Calculated properties

DFT-HSE06 run on Sn3S (space group Pmm2) finished: calculated E_gap = 0.00 eV
DFT-r2SCAN run on Ta3SiN (space group Cmcm) finished: intermediate principal plasma energy normalized to the largest = 0.63, planar-surface αs = 39 %, light transmittance τv of a layer of thickness 10 nm under daylight illumination = 22 %, plasmonic quality factor −ε1/ε2 at 532 nm = 0.00, spectral reflectance at 532 nm = 51 %, polarization-dependent reflectance difference (532 nm) = 11 points
r2SCAN+rVV10 run on calcium difluoride (space group Fm-3m) finished: K0 = 93 GPa [lab value: bulk modulus 86.3 GPa (fluorite, 298 K, adiabatic, from single-crystal constants)]
r2SCAN+rVV10 run on AlLa3S6 (space group Cmc21), (110) facet finished: surface energy γ = 0.70 J/m2
rev-vdW-DF2 run on HfMgN2 (space group I41/amd) finished: magnetic moment = 0.00 μ_B/atom
r2SCAN+U run on FeMnO3 (space group Ibca) (remark: the magnetic order is undecided) finished: largest atom-resolved magnetic moment = 3.98 μ_B, magnetisation μ0M = 0.00 T, min(E_non-FM) − EFM = -71 meV per magnetic atom
r2SCAN, for the best-conducting or the mean polarisation run on Zn10Pd3 (space group Cm) finished: ħω_p of the lowest plasmon (most conductive polarisation or polarisation average) = 13.19 eV
Boltzmann equation in the hybrid HSE06 run on Y4Zr3O12 (space group P-1) finished: coherence (tunnelling) conductivity normalised to total κL at room temperature (HSE06 + BTE) = 9.50 %, κ_lat anisotropy (most conductive over least conductive direction) at room temperature in HSE06 = 1.34, HSE06 lattice thermal conductivity along the least conductive direction at room temperature = 5.34 W/mK, mean phonon Γ/ω (HSE06, 300 K) = 2.2 %, average κL at room temperature (HSE06, BTE) = 6.21 W/mK
DFT-HSE06 run on VCa2O3 (space group P-3m1) finished: phonon mean free path at 50% cumulative lattice thermal conductivity at room temperature (BTE, HSE06) = 31.4 nm, four-phonon scattering fraction for heat-carrying phonons at room temperature (BTE, HSE06) = 6.8 %
DFT-HSE06 run on ZrGd2O5 (space group Pnma) finished: calculated minimum direct energy gap = 5.43 eV
DFT-HSE06 run on SnZnSbAs (space group Cc) finished: calculated E_gap = 0.52 eV
Meep, on r2SCAN run on SnPdPr (space group Pnma) finished: contrast for dense lines and spaces on the mask = 94.6 %, mask-induced best-focus difference between two pitches = 8.5 nm
derived from AMSET without the carriers' screening of phonons (r2SCAN's bands fitted to HSE06's, with spin-orbit coupling), and from the phonons' Boltzmann equation (r2SCAN) run on monticellite (calcium magnesium orthosilicate) finished: n-type zT_max at 600 K with κ_lat extrapolated from 300 K = 0.0238
r2SCAN+rVV10 run on Sb2Te2S (space group R-3m) finished: a-axis lattice thermal conductivity at room temperature (r2SCAN, phonon BTE) = 2.10 W/mK, phonon thermal conductivity along b at room temperature from r²SCAN Boltzmann transport calculations = 2.10 W/mK, κL,c(300 K) from DFT (r2SCAN) + phonon BTE = 0.54 W/mK, Λ50 at room temperature (phonon BTE, r2SCAN) = 16.0 nm, isotopically pure average lattice thermal conductivity at room temperature (r2SCAN, BTE) = 1.59 W/mK, relative weight of four-phonon processes in the scattering of heat-conducting phonons at room temperature (r2SCAN Boltzmann transport) = 14.0 %
DFT-r2SCAN run on Ce3Rb2O6 (space group C2/m) finished: ρ = 5.07 g/cm^3, energy above the convex hull of competing phases = 18 meV per atom, energy of cohesion = 5.84 eV/atom, density of states at the Fermi level = 0.98 per eV per atom
phonons at Γ and the response to a field (r2SCAN+rVV10) run on ScBi3S6 (space group P21/m), temperature: 900, bands: hse06, carriers: holes, doping: 19 finished: DC dielectric constant specified in the AMSET settings = 55.4, ħω_po = 27 meV